Calculated properties

WSeTe, two-dimensional crystal, +2.4% equibiaxial in-plane strain by DFT-r2SCAN → lowest optical phonon at the zone centre (negative if imaginary) 138.2 cm⁻¹
AgMo3 (P4/mmm) by PET-MAD-S 1.6 (machine-learned potential) (remark: doubtful: it relaxed to a cell whose proportions differ from the given one's by over 8%) → elastic constant C44 81.49 GPa, Poisson's ratio (Hill average) 0.345, longitudinal speed of sound in a polycrystal 4.700 km/s, transverse speed of sound in a polycrystal 2.284 km/s, elastic Debye temperature 302.0 K